Relaxed structures from a DFT study of O at the Σ5 (001) twist grain boundary in fcc Al

They can include metastable forms and reference structures, such as a clean host or a free molecule. Learned potentials proposed many of the starting structures, and made any amorphous part.

A periodic cell (Al149O), relaxed in r2SCAN with the first 20 atoms held:
150
Lattice="6.3161 6.3161 0 -6.3161 6.3161 0 0.5753 -1.768 30.5268" pbc="T T T"
Al 0.303 0.97 0.214
Al -0.985 3.442 0.216
Al -2.173 6.007 0.222
Al 4.143 6.007 0.222
Al 0.303 7.286 0.214
Al -3.449 8.474 0.224
Al 2.867 8.474 0.224
Al -0.985 9.758 0.216
Al 2.767 1.042 28.314
Al 0.304 2.322 28.31
Al -2.262 3.508 28.323
Al 4.054 3.507 28.323
Al -4.736 4.795 28.318
Al 1.58 4.795 28.318
Al 2.767 7.358 28.314
Al 0.304 8.638 28.31
Al -0.988 6.083 28.615
Al 5.328 6.083 28.615
Al 2.159 2.946 30.447
Al 2.159 9.262 30.447
Al 0.97 2.842 2.135
Al -2.848 4.086 2.135
Al 3.47 4.085 2.139
Al -0.269 5.339 2.128
Al -4.094 6.58 2.134
Al 2.225 6.583 2.136
Al 0.974 9.162 2.132
Al -0.269 11.656 2.128
Al -1.554 1.555 2.213
Al -1.555 7.871 2.213
Al 0.363 0.915 4.148
Al -0.91 3.446 4.149
Al -2.165 5.956 4.15
Al 0.364 7.234 4.149
Al 2.872 8.487 4.149
Al -0.908 9.764 4.149
Al -4.697 4.701 4.15
Al 1.619 4.702 4.153
Al 4.153 5.959 4.151
Al -3.443 8.484 4.15
Al -1.519 1.535 6.149
Al 1.004 2.797 6.157
Al -2.785 4.055 6.152
Al 3.535 4.056 6.157
Al -0.253 5.325 6.157
Al -4.043 6.582 6.16
Al 2.274 6.584 6.154
Al -1.517 7.849 6.152
Al 1.003 9.11 6.158
Al -0.254 11.645 6.156
Al 0.391 0.888 8.148
Al -0.866 3.414 8.147
Al -2.133 5.946 8.149
Al 4.183 5.946 8.141
Al 0.396 7.204 8.149
Al 2.921 8.472 8.146
Al -0.863 9.735 8.15
Al -4.655 4.681 8.152
Al 1.66 4.678 8.152
Al -3.393 8.471 8.151
Al -2.742 4.032 10.15
Al -0.215 5.289 10.148
Al 2.309 6.564 10.141
Al -1.478 7.831 10.15
Al -1.481 1.507 10.156
Al 1.05 2.767 10.154
Al 3.588 4.041 10.156
Al -4.017 6.576 10.163
Al 1.044 9.082 10.155
Al -0.222 11.621 10.163
Al -4.642 4.651 12.107
Al 1.716 4.651 12.109
Al -2.106 5.927 12.113
Al 0.438 7.185 12.134
Al 0.412 0.892 12.189
Al 2.99 2.162 12.178
Al -0.833 3.377 12.154
Al 4.226 5.94 12.176
Al 2.969 8.442 12.153
Al -0.842 9.705 12.191
Al -2.769 4.08 14.045
Al 1.139 2.811 14.114
Al -0.192 5.25 14.073
Al 6.148 5.296 14.091
Al -4.016 6.527 14.128
Al 2.333 6.479 14.065
Al -1.428 7.722 14.129
Al 1.157 9.015 14.172
Al -1.476 1.592 14.34
Al 3.656 4.09 14.365
O -2.002 9.011 15.421
Al 1.537 4.827 16.24
Al -4.828 4.801 16.253
Al -3.313 7.889 16.307
Al -1.061 6.096 16.442
Al 5.162 6.066 16.429
Al 2.665 7.498 16.431
Al -0.283 8.858 16.394
Al 0.216 2.268 16.505
Al -2.259 3.555 16.522
Al 0.866 0.394 18.341
Al -2.982 5.512 18.346
Al 3.328 5.477 18.348
Al 0.827 6.782 18.34
Al -1.691 1.677 18.445
Al 2.123 2.994 18.413
Al -0.377 4.238 18.393
Al 2.056 9.298 18.382
Al -0.462 10.563 18.422
Al -1.702 8.018 18.532
Al 0.229 2.324 20.381
Al -2.312 3.599 20.361
Al 4.003 3.613 20.424
Al -4.838 4.841 20.39
Al 1.478 4.873 20.391
Al -1.049 6.097 20.386
Al 5.281 6.122 20.395
Al -3.6 7.37 20.412
Al 2.744 7.375 20.382
Al 0.231 8.631 20.415
Al 0.856 0.422 22.397
Al -1.669 1.691 22.378
Al 2.124 2.954 22.398
Al -0.394 4.204 22.379
Al 5.923 4.21 22.397
Al -2.922 5.462 22.39
Al 3.386 5.482 22.395
Al 0.859 6.738 22.39
Al -1.668 7.995 22.392
Al 2.136 9.264 22.387
Al 2.768 1.029 24.393
Al 0.235 2.309 24.399
Al -2.265 3.564 24.397
Al 4.045 3.562 24.397
Al -4.797 4.841 24.395
Al 1.513 4.842 24.401
Al -1.016 6.095 24.395
Al 5.3 6.095 24.393
Al 2.768 7.349 24.398
Al 0.241 8.628 24.4
Al 2.16 2.928 26.328
Al 2.162 9.246 26.328
Al 0.867 0.391 26.411
Al -1.622 1.637 26.406
Al -0.372 4.219 26.411
Al 5.944 4.218 26.41
Al -2.866 5.456 26.41
Al 3.449 5.455 26.408
Al 0.869 6.708 26.406
Al -1.624 7.95 26.405

A slab (Al150O), relaxed in r2SCAN with the first 20 atoms held:
151
Lattice="6.3161 6.3161 0 -6.3161 6.3161 0 0 0 41.18" pbc="T T F"
Al 0.295 2.348 18.391
Al -2.271 3.536 18.391
Al -4.74 4.817 18.391
Al 1.576 4.817 18.391
Al -3.552 7.383 18.391
Al 2.764 7.383 18.391
Al 0.295 8.664 18.391
Al -2.271 9.852 18.391
Al -0.988 6.1 18.682
Al 5.328 6.1 18.682
Al 2.17 2.942 20.535
Al 2.17 9.258 20.535
Al -0.396 1.661 20.818
Al -1.58 4.224 20.818
Al -5.428 5.508 20.818
Al 0.888 5.508 20.818
Al -2.864 6.692 20.818
Al 3.452 6.692 20.818
Al -0.396 7.976 20.818
Al -1.58 10.54 20.818
O -1.445 10.32 5.524
Al 3.262 3.446 6.046
Al -0.196 9.105 6.226
Al 5.275 5.659 6.337
Al 1.273 5.009 6.395
Al -1.001 6.383 6.397
Al -3.6 7.256 6.44
Al 0.199 2.189 6.465
Al -2.164 3.569 6.463
Al -4.66 4.753 6.481
Al 2.964 7.306 6.47
Al 0.925 6.781 8.447
Al -1.634 8.081 8.448
Al -1.601 1.648 8.521
Al 2.116 2.936 8.491
Al -0.367 4.217 8.483
Al 3.434 5.412 8.461
Al -2.837 5.482 8.452
Al -5.434 6.696 8.464
Al 2.19 9.227 8.457
Al -0.322 10.529 8.606
Al 0.275 2.322 10.493
Al -2.262 3.558 10.473
Al -4.748 4.832 10.481
Al 1.531 4.861 10.467
Al -0.991 6.117 10.463
Al 5.328 6.102 10.512
Al 2.809 7.343 10.487
Al -3.524 7.362 10.454
Al 0.287 8.617 10.498
Al -2.275 9.89 10.504
Al -1.628 1.683 12.488
Al 2.165 2.937 12.479
Al -0.353 4.212 12.465
Al -2.872 5.471 12.473
Al 3.429 5.461 12.482
Al -5.406 6.733 12.473
Al 0.906 6.736 12.474
Al -1.628 7.998 12.478
Al 2.177 9.258 12.483
Al -0.345 10.52 12.483
Al 0.265 2.315 14.479
Al -2.241 3.573 14.481
Al -4.774 4.846 14.481
Al 1.545 4.849 14.477
Al -0.984 6.104 14.48
Al 5.324 6.099 14.48
Al -3.516 7.353 14.479
Al 2.796 7.356 14.479
Al 0.268 8.632 14.479
Al -2.24 9.884 14.481
Al 2.169 2.942 16.405
Al 2.172 9.26 16.41
Al -1.615 1.651 16.487
Al -0.364 4.233 16.483
Al -2.859 5.477 16.483
Al 3.459 5.477 16.489
Al -5.436 6.726 16.481
Al 0.878 6.724 16.489
Al -1.615 7.967 16.483
Al -0.363 10.55 16.488
Al -2.278 2.315 22.733
Al 0.301 3.568 22.733
Al -3.52 4.81 22.733
Al 2.796 4.81 22.734
Al -4.774 7.39 22.734
Al 1.544 7.389 22.734
Al -2.28 8.632 22.733
Al 0.302 9.885 22.733
Al -0.988 6.101 22.81
Al 5.328 6.1 22.81
Al -0.362 1.689 24.744
Al 2.17 2.942 24.747
Al -1.615 4.196 24.744
Al -5.401 5.473 24.745
Al 0.915 5.473 24.745
Al -2.892 6.727 24.745
Al 3.423 6.727 24.746
Al -0.362 8.004 24.743
Al 2.17 9.259 24.747
Al -1.615 10.512 24.744
Al -2.252 2.306 26.749
Al 0.276 3.578 26.749
Al -3.51 4.836 26.749
Al 2.806 4.836 26.748
Al -0.989 6.101 26.744
Al 5.328 6.101 26.743
Al -4.783 7.364 26.747
Al 1.533 7.364 26.747
Al -2.253 8.622 26.748
Al 0.276 9.894 26.749
Al -0.358 1.678 28.734
Al 2.17 2.942 28.736
Al -1.618 4.206 28.734
Al -5.409 5.47 28.735
Al 0.908 5.471 28.735
Al -2.884 6.73 28.735
Al 3.432 6.73 28.735
Al -0.358 7.994 28.734
Al 2.17 9.258 28.736
Al -1.618 10.522 28.734
Al -2.252 2.311 30.742
Al 0.275 3.574 30.741
Al -3.514 4.839 30.742
Al 2.802 4.838 30.742
Al -0.989 6.101 30.741
Al 5.328 6.101 30.742
Al -4.778 7.362 30.743
Al 1.538 7.363 30.743
Al -2.251 8.628 30.742
Al 0.276 9.89 30.743
Al -0.356 1.679 32.747
Al 2.17 2.943 32.747
Al -1.62 4.206 32.747
Al -5.409 5.468 32.748
Al 0.907 5.469 32.746
Al -2.883 6.733 32.748
Al 3.433 6.732 32.748
Al -0.356 7.995 32.747
Al 2.17 9.259 32.747
Al -1.62 10.522 32.747
Al -2.249 2.309 34.764
Al 0.275 3.577 34.764
Al -3.515 4.837 34.763
Al 2.8 4.838 34.765
Al -0.988 6.101 34.766
Al 5.328 6.1 34.767
Al -4.778 7.364 34.764
Al 1.539 7.364 34.764
Al -2.251 8.626 34.764
Al 0.274 9.891 34.765

A slab (Al150O), relaxed in r2SCAN with the first 20 atoms held:
151
Lattice="6.3161 6.3161 0 -6.3161 6.3161 0 0 0 41.18" pbc="T T F"
Al 0.295 2.348 18.391
Al -2.271 3.536 18.391
Al -4.74 4.817 18.391
Al 1.576 4.817 18.391
Al -3.552 7.383 18.391
Al 2.764 7.383 18.391
Al 0.295 8.664 18.391
Al -2.271 9.852 18.391
Al -0.988 6.1 18.682
Al 5.328 6.1 18.682
Al 2.17 2.942 20.535
Al 2.17 9.258 20.535
Al -0.396 1.661 20.818
Al -1.58 4.224 20.818
Al -5.428 5.508 20.818
Al 0.888 5.508 20.818
Al -2.864 6.692 20.818
Al 3.452 6.692 20.818
Al -0.396 7.976 20.818
Al -1.58 10.54 20.818
O 0.897 3.578 5.316
Al 0.248 2.312 6.307
Al 1.562 4.836 6.306
Al 5.338 6.133 6.444
Al 2.788 7.332 6.443
Al -2.344 3.595 6.503
Al -4.807 4.852 6.477
Al -1.035 6.121 6.517
Al -3.474 7.346 6.515
Al 0.298 8.61 6.476
Al -2.165 9.868 6.5
Al -1.624 1.686 8.451
Al 2.167 2.954 8.467
Al -0.359 4.194 8.468
Al -2.907 5.47 8.521
Al 3.431 5.463 8.451
Al 0.909 6.702 8.459
Al -5.416 6.761 8.46
Al -1.604 7.996 8.521
Al 2.154 9.243 8.494
Al -0.347 10.536 8.494
Al 0.27 2.309 10.476
Al -2.248 3.572 10.483
Al -4.783 4.842 10.486
Al 1.539 4.839 10.475
Al -0.987 6.093 10.483
Al 5.314 6.095 10.475
Al -3.521 7.373 10.484
Al 2.809 7.37 10.477
Al 0.277 8.622 10.487
Al -2.261 9.89 10.483
Al -1.625 1.677 12.476
Al 2.167 2.948 12.481
Al -0.353 4.202 12.48
Al -2.886 5.464 12.479
Al 3.431 5.468 12.474
Al -5.413 6.742 12.474
Al 0.905 6.731 12.474
Al -1.624 7.995 12.481
Al 2.169 9.253 12.479
Al -0.356 10.527 12.478
Al 0.266 2.315 14.482
Al -2.243 3.568 14.477
Al -4.773 4.848 14.482
Al 1.54 4.848 14.484
Al -0.99 6.1 14.473
Al 5.329 6.1 14.479
Al -3.52 7.357 14.478
Al 2.794 7.355 14.482
Al 0.265 8.632 14.479
Al -2.245 9.886 14.476
Al 2.169 2.941 16.41
Al 2.169 9.258 16.406
Al -1.614 1.652 16.481
Al -0.363 4.236 16.488
Al -2.858 5.476 16.487
Al 3.459 5.474 16.482
Al -5.438 6.725 16.484
Al 0.881 6.727 16.484
Al -1.614 7.968 16.487
Al -0.362 10.551 16.483
Al -2.278 2.316 22.733
Al 0.302 3.569 22.734
Al -3.52 4.81 22.735
Al 2.797 4.81 22.734
Al -4.773 7.391 22.733
Al 1.542 7.389 22.734
Al -2.278 8.631 22.734
Al 0.301 9.885 22.733
Al -0.989 6.099 22.811
Al 5.329 6.1 22.81
Al -0.363 1.688 24.744
Al 2.17 2.941 24.747
Al -1.615 4.195 24.745
Al -5.402 5.473 24.746
Al 0.916 5.473 24.745
Al -2.893 6.727 24.746
Al 3.423 6.726 24.744
Al -0.362 8.004 24.746
Al 2.17 9.258 24.747
Al -1.616 10.511 24.745
Al -2.253 2.304 26.75
Al 0.274 3.577 26.75
Al -3.509 4.835 26.749
Al 2.805 4.836 26.748
Al -0.989 6.099 26.744
Al 5.327 6.1 26.744
Al -4.784 7.363 26.748
Al 1.533 7.363 26.748
Al -2.253 8.621 26.75
Al 0.275 9.894 26.75
Al -0.359 1.678 28.735
Al 2.169 2.941 28.737
Al -1.619 4.205 28.736
Al -5.41 5.47 28.736
Al 0.906 5.47 28.735
Al -2.885 6.729 28.736
Al 3.432 6.729 28.735
Al -0.359 7.993 28.735
Al 2.169 9.257 28.737
Al -1.62 10.521 28.735
Al -2.253 2.31 30.743
Al 0.275 3.572 30.743
Al -3.516 4.837 30.744
Al 2.801 4.837 30.743
Al -0.989 6.099 30.744
Al 5.327 6.1 30.743
Al -4.779 7.361 30.743
Al 1.537 7.361 30.743
Al -2.253 8.626 30.744
Al 0.275 9.888 30.743
Al -0.358 1.677 32.748
Al 2.169 2.941 32.748
Al -1.621 4.204 32.748
Al -5.41 5.467 32.749
Al 0.906 5.468 32.748
Al -2.885 6.731 32.748
Al 3.431 6.731 32.749
Al -0.357 7.994 32.749
Al 2.168 9.257 32.748
Al -1.621 10.521 32.748
Al -2.251 2.307 34.765
Al 0.273 3.575 34.766
Al -3.516 4.835 34.765
Al 2.799 4.836 34.765
Al -0.99 6.098 34.769
Al 5.327 6.098 34.768
Al -4.78 7.364 34.766
Al 1.536 7.363 34.766
Al -2.251 8.623 34.765
Al 0.273 9.891 34.766

A slab (Al149O), relaxed in r2SCAN with the first 20 atoms held:
150
Lattice="6.3161 6.3161 0 -6.3161 6.3161 0 0 0 41.18" pbc="T T F"
Al 0.295 2.348 18.391
Al -2.271 3.536 18.391
Al -4.74 4.817 18.391
Al 1.576 4.817 18.391
Al -3.552 7.383 18.391
Al 2.764 7.383 18.391
Al 0.295 8.664 18.391
Al -2.271 9.852 18.391
Al -0.988 6.1 18.682
Al 5.328 6.1 18.682
Al 2.17 2.942 20.535
Al 2.17 9.258 20.535
Al -0.396 1.661 20.818
Al -1.58 4.224 20.818
Al -5.428 5.508 20.818
Al 0.888 5.508 20.818
Al -2.864 6.692 20.818
Al 3.452 6.692 20.818
Al -0.396 7.976 20.818
Al -1.58 10.54 20.818
Al 0.275 2.312 6.458
Al -2.25 3.573 6.458
Al -4.777 4.835 6.462
Al 1.539 4.836 6.461
Al -0.988 6.102 6.461
Al 5.329 6.101 6.462
Al -3.513 7.365 6.462
Al 2.801 7.365 6.461
Al 0.275 8.628 6.458
Al -2.249 9.89 6.459
Al -1.62 1.68 8.476
Al 2.17 2.943 8.476
Al -0.355 4.205 8.476
Al -2.883 5.469 8.477
Al 3.434 5.469 8.477
Al -5.409 6.732 8.476
Al 0.908 6.732 8.477
Al -1.62 7.996 8.477
Al 2.17 9.258 8.476
Al -0.355 10.521 8.476
Al 0.276 2.312 10.479
Al -2.251 3.573 10.48
Al -4.776 4.836 10.479
Al 1.539 4.836 10.478
Al -0.988 6.1 10.478
Al 5.329 6.1 10.478
Al -3.515 7.364 10.478
Al 2.802 7.364 10.479
Al 0.277 8.629 10.479
Al -2.251 9.889 10.479
Al -1.623 1.678 12.478
Al 2.17 2.942 12.478
Al -0.352 4.206 12.478
Al -2.882 5.464 12.476
Al 3.434 5.463 12.475
Al -5.41 6.737 12.476
Al 0.906 6.737 12.474
Al -1.623 7.994 12.478
Al 2.17 9.258 12.478
Al -0.352 10.522 12.478
Al 0.266 2.317 14.477
Al -2.242 3.569 14.476
Al -4.773 4.847 14.479
Al 1.544 4.846 14.479
Al -0.988 6.101 14.474
Al 5.329 6.1 14.475
Al -3.519 7.355 14.479
Al 2.797 7.354 14.478
Al 0.267 8.632 14.477
Al -2.241 9.885 14.478
Al 2.17 2.941 16.406
Al 2.17 9.258 16.406
Al -1.614 1.65 16.483
Al -0.362 4.233 16.483
Al -2.857 5.474 16.483
Al 3.46 5.474 16.483
Al -5.435 6.725 16.484
Al 0.881 6.725 16.481
Al -1.613 7.966 16.484
Al -0.362 10.55 16.484
Al -2.278 2.314 22.732
Al 0.302 3.57 22.731
Al -3.518 4.809 22.733
Al 2.799 4.81 22.731
Al -4.774 7.391 22.73
Al 1.543 7.39 22.73
Al -2.278 8.631 22.732
Al 0.303 9.884 22.73
Al -0.989 6.099 22.808
Al 5.328 6.101 22.807
Al -0.358 1.687 24.744
Al 2.17 2.941 24.744
Al -1.615 4.194 24.743
Al -5.401 5.473 24.746
Al 0.918 5.473 24.741
Al -2.892 6.724 24.743
Al 3.424 6.726 24.742
Al -0.361 8.002 24.739
Al 2.169 9.259 24.748
Al -1.613 10.512 24.743
Al -2.25 2.303 26.745
Al 0.283 3.58 26.742
Al -3.507 4.836 26.746
Al 2.813 4.834 26.739
Al -0.984 6.1 26.734
Al 5.329 6.097 26.739
Al -4.782 7.364 26.745
Al 1.534 7.364 26.745
Al -2.251 8.621 26.742
Al 0.28 9.892 26.744
Al -0.351 1.674 28.728
Al 2.182 2.941 28.731
Al -1.614 4.199 28.726
Al -5.407 5.465 28.736
Al 0.913 5.464 28.726
Al -2.881 6.731 28.734
Al 3.427 6.731 28.729
Al -0.36 7.994 28.728
Al 2.164 9.257 28.742
Al -1.614 10.521 28.73
Al -2.257 2.305 30.72
Al 0.3 3.554 30.72
Al -3.496 4.843 30.733
Al 2.809 4.843 30.726
Al -0.977 6.09 30.723
Al 5.318 6.089 30.739
Al -4.773 7.359 30.733
Al 1.518 7.374 30.738
Al -2.24 8.63 30.757
Al 0.265 9.881 30.756
Al -0.352 1.682 32.721
Al -1.598 4.18 32.711
Al -5.397 5.481 32.722
Al 0.915 5.463 32.694
Al 3.45 6.757 32.724
Al 2.211 9.252 32.745
Al 2.171 2.942 32.766
Al -2.872 6.724 32.756
Al -0.376 7.938 32.82
Al -1.684 10.551 32.827
O -0.973 9.27 33.893
Al 2.726 4.973 34.745
Al -0.889 5.962 34.735
Al -4.77 7.348 34.692
Al -2.176 2.316 34.765
Al 0.353 3.528 34.768
Al -3.429 4.886 34.765
Al 5.368 6.139 34.786
Al 1.589 7.418 34.785
Al 0.406 9.968 34.842

A slab (Al149), relaxed in r2SCAN with the first 20 atoms held:
149
Lattice="6.3161 6.3161 0 -6.3161 6.3161 0 0 0 41.18" pbc="T T F"
Al 0.295 2.348 18.391
Al -2.271 3.536 18.391
Al -4.74 4.817 18.391
Al 1.576 4.817 18.391
Al -3.552 7.383 18.391
Al 2.764 7.383 18.391
Al 0.295 8.664 18.391
Al -2.271 9.852 18.391
Al -0.988 6.1 18.681
Al 5.328 6.1 18.681
Al 2.17 2.942 20.535
Al 2.17 9.258 20.535
Al -0.396 1.66 20.818
Al -1.58 4.224 20.818
Al -5.428 5.508 20.818
Al 0.888 5.508 20.818
Al -2.864 6.692 20.818
Al 3.452 6.692 20.818
Al -0.396 7.977 20.818
Al -1.58 10.54 20.818
Al 0.275 2.311 6.457
Al -2.25 3.573 6.457
Al -4.777 4.835 6.46
Al 1.538 4.835 6.459
Al -0.988 6.1 6.46
Al 5.328 6.1 6.46
Al -3.514 7.364 6.46
Al 2.801 7.364 6.459
Al 0.274 8.628 6.457
Al -2.25 9.889 6.457
Al -1.62 1.68 8.475
Al 2.171 2.942 8.475
Al -0.356 4.204 8.475
Al -2.883 5.469 8.476
Al 3.433 5.469 8.475
Al -5.409 6.732 8.475
Al 0.907 6.731 8.475
Al -1.62 7.996 8.475
Al 2.17 9.258 8.475
Al -0.356 10.52 8.475
Al 0.276 2.312 10.478
Al -2.251 3.572 10.479
Al -4.777 4.836 10.477
Al 1.539 4.836 10.476
Al -0.988 6.1 10.476
Al 5.328 6.1 10.477
Al -3.515 7.364 10.477
Al 2.801 7.364 10.477
Al 0.276 8.628 10.478
Al -2.252 9.888 10.478
Al -1.624 1.678 12.476
Al 2.17 2.942 12.477
Al -0.352 4.206 12.477
Al -2.882 5.464 12.475
Al 3.434 5.464 12.474
Al -5.41 6.736 12.475
Al 0.905 6.736 12.474
Al -1.623 7.994 12.476
Al 2.17 9.258 12.477
Al -0.352 10.522 12.478
Al 0.266 2.316 14.476
Al -2.243 3.569 14.476
Al -4.773 4.847 14.478
Al 1.544 4.846 14.478
Al -0.988 6.101 14.474
Al 5.328 6.1 14.474
Al -3.52 7.354 14.478
Al 2.797 7.354 14.477
Al 0.267 8.631 14.476
Al -2.242 9.885 14.477
Al 2.17 2.942 16.405
Al 2.17 9.258 16.405
Al -1.613 1.65 16.483
Al -0.361 4.234 16.482
Al -2.857 5.475 16.483
Al 3.46 5.475 16.484
Al -5.435 6.726 16.484
Al 0.881 6.725 16.482
Al -1.613 7.966 16.483
Al -0.363 10.55 16.483
Al -2.278 2.315 22.733
Al 0.302 3.569 22.73
Al -3.519 4.809 22.731
Al 2.798 4.81 22.731
Al -4.774 7.392 22.73
Al 1.544 7.39 22.73
Al -2.279 8.632 22.733
Al 0.302 9.883 22.73
Al -0.99 6.1 22.808
Al 5.327 6.101 22.807
Al -0.362 1.686 24.747
Al 2.169 2.943 24.745
Al -1.615 4.196 24.744
Al -5.401 5.473 24.745
Al 0.915 5.473 24.747
Al -2.893 6.727 24.744
Al 3.423 6.726 24.745
Al -0.36 8.002 24.742
Al 2.169 9.26 24.749
Al -1.615 10.512 24.744
Al -2.253 2.306 26.745
Al 0.276 3.58 26.746
Al -3.51 4.837 26.742
Al 2.809 4.835 26.74
Al -0.991 6.101 26.736
Al 5.327 6.097 26.738
Al -4.782 7.367 26.742
Al 1.531 7.362 26.745
Al -2.254 8.622 26.742
Al 0.275 9.89 26.742
Al -0.357 1.673 28.734
Al 2.172 2.94 28.733
Al -1.615 4.207 28.731
Al -5.41 5.469 28.73
Al 0.906 5.469 28.735
Al -2.883 6.732 28.733
Al 3.428 6.727 28.732
Al -0.362 7.995 28.731
Al 2.167 9.262 28.737
Al -1.62 10.519 28.732
Al -2.253 2.31 30.719
Al 0.294 3.558 30.736
Al 2.802 4.836 30.736
Al -3.501 4.857 30.738
Al -0.99 6.101 30.736
Al 5.314 6.08 30.737
Al -4.776 7.366 30.74
Al 1.516 7.376 30.737
Al 0.272 9.884 30.741
Al -2.252 8.626 30.753
Al -0.369 1.679 32.718
Al -1.621 4.193 32.719
Al -5.41 5.467 32.703
Al 0.907 5.468 32.705
Al 3.433 6.742 32.719
Al 2.18 9.255 32.719
Al 2.197 2.928 32.796
Al -2.869 6.762 32.797
Al -0.386 8.008 32.799
Al -1.635 10.49 32.796
Al 2.745 4.91 34.715
Al -0.931 6.024 34.719
Al -4.857 7.306 34.71
Al 0.347 9.947 34.712
Al -2.251 2.306 34.751
Al 0.313 3.529 34.759
Al -3.47 4.878 34.755
Al 5.283 6.058 34.759
Al 1.498 7.407 34.759

A slab (Al150O), relaxed in r2SCAN with the first 20 atoms held:
151
Lattice="6.3161 6.3161 0 -6.3161 6.3161 0 0 0 41.18" pbc="T T F"
Al 0.295 2.348 18.391
Al -2.271 3.536 18.391
Al -4.74 4.817 18.391
Al 1.576 4.817 18.391
Al -3.552 7.383 18.391
Al 2.764 7.383 18.391
Al 0.295 8.664 18.391
Al -2.271 9.852 18.391
Al -0.988 6.1 18.682
Al 5.328 6.1 18.682
Al 2.17 2.942 20.535
Al 2.17 9.258 20.535
Al -0.396 1.661 20.818
Al -1.58 4.224 20.818
Al -5.428 5.508 20.818
Al 0.888 5.508 20.818
Al -2.864 6.692 20.818
Al 3.452 6.692 20.818
Al -0.396 7.976 20.818
Al -1.58 10.54 20.818
Al 0.274 2.312 6.46
Al -2.251 3.573 6.46
Al -4.777 4.836 6.463
Al 1.538 4.836 6.463
Al -0.988 6.1 6.463
Al 5.329 6.101 6.464
Al -3.514 7.365 6.463
Al 2.801 7.365 6.463
Al 0.275 8.628 6.46
Al -2.251 9.89 6.461
Al -1.62 1.68 8.478
Al 2.17 2.943 8.478
Al -0.356 4.204 8.478
Al -2.883 5.469 8.478
Al 3.433 5.47 8.478
Al -5.409 6.732 8.479
Al 0.907 6.732 8.478
Al -1.62 7.996 8.478
Al 2.17 9.259 8.478
Al -0.355 10.52 8.478
Al 0.275 2.313 10.481
Al -2.252 3.573 10.481
Al -4.777 4.836 10.479
Al 1.539 4.836 10.479
Al -0.988 6.1 10.479
Al 5.328 6.101 10.479
Al -3.515 7.365 10.479
Al 2.801 7.365 10.479
Al 0.275 8.628 10.481
Al -2.251 9.889 10.48
Al -1.624 1.679 12.479
Al 2.17 2.943 12.479
Al -0.352 4.205 12.479
Al -2.882 5.465 12.476
Al 3.434 5.465 12.476
Al -5.411 6.736 12.476
Al 0.906 6.736 12.476
Al -1.624 7.995 12.479
Al 2.17 9.258 12.48
Al -0.352 10.522 12.479
Al 0.266 2.316 14.478
Al -2.242 3.569 14.478
Al -4.773 4.846 14.479
Al 1.543 4.847 14.48
Al -0.989 6.101 14.476
Al 5.328 6.1 14.476
Al -3.519 7.354 14.479
Al 2.797 7.354 14.479
Al 0.265 8.632 14.478
Al -2.242 9.885 14.477
Al 2.17 2.942 16.406
Al 2.169 9.258 16.407
Al -1.614 1.649 16.484
Al -0.363 4.234 16.484
Al -2.857 5.475 16.484
Al 3.459 5.475 16.483
Al -5.435 6.725 16.483
Al 0.88 6.725 16.483
Al -1.614 7.967 16.484
Al -0.363 10.55 16.484
Al -2.279 2.314 22.732
Al 0.301 3.57 22.73
Al -3.52 4.811 22.733
Al 2.794 4.81 22.733
Al -4.774 7.391 22.733
Al 1.542 7.389 22.733
Al -2.277 8.632 22.732
Al 0.301 9.885 22.731
Al -0.989 6.101 22.809
Al 5.327 6.098 22.81
Al -0.366 1.689 24.741
Al 2.169 2.942 24.743
Al -1.616 4.196 24.743
Al -5.401 5.471 24.743
Al 0.913 5.473 24.744
Al -2.894 6.726 24.745
Al 3.421 6.727 24.745
Al -0.363 8.004 24.743
Al 2.167 9.258 24.746
Al -1.618 10.512 24.741
Al -2.255 2.306 26.748
Al 0.273 3.58 26.743
Al -3.514 4.833 26.748
Al 2.802 4.835 26.745
Al -0.993 6.102 26.744
Al 5.323 6.097 26.738
Al -4.785 7.364 26.742
Al 1.532 7.362 26.749
Al -2.254 8.621 26.746
Al 0.272 9.891 26.744
Al -0.366 1.673 28.729
Al 2.166 2.938 28.729
Al -1.623 4.205 28.735
Al -5.41 5.472 28.729
Al 0.901 5.469 28.739
Al -2.882 6.73 28.735
Al 3.422 6.728 28.735
Al -0.361 7.993 28.739
Al 2.166 9.255 28.737
Al -1.623 10.524 28.727
Al -2.258 2.306 30.736
Al 0.276 3.558 30.729
Al -3.521 4.839 30.735
Al 2.799 4.829 30.729
Al 5.314 6.102 30.73
Al -4.774 7.357 30.73
Al -2.261 8.633 30.729
Al 0.264 9.902 30.728
Al -0.987 6.1 30.758
Al 1.525 7.359 30.757
Al -0.352 1.673 32.736
Al -1.632 4.188 32.738
Al 0.939 5.404 32.749
Al -5.428 5.469 32.736
Al -0.404 8.055 32.748
Al 2.168 9.27 32.737
Al 2.158 2.939 32.753
Al -2.929 6.743 32.76
Al 3.464 6.718 32.759
Al -1.624 10.521 32.754
O 0.266 6.73 33.908
Al -2.182 2.323 34.756
Al 0.259 3.574 34.793
Al -3.596 4.815 34.755
Al 2.845 4.831 34.804
Al 5.365 6.072 34.776
Al -4.83 7.387 34.773
Al -2.311 8.626 34.804
Al 0.274 9.888 34.793
Al -1.188 6.015 34.882
Al 1.725 7.443 34.879
